First-principles data

Task: estimate the r²SCAN result for tetragonal Ti-Mn compound Ti5Mn3 (space group #123).
Answer: net magnetization 0.16 T and spin polarization at the Fermi level 72 %

Task: estimate the r²SCAN result for orthorhombic Rh-Pd-Pt compound RhPd4Pt3 (space group #25).
Answer: net magnetization 0.38 T and spin polarization at the Fermi level -32 %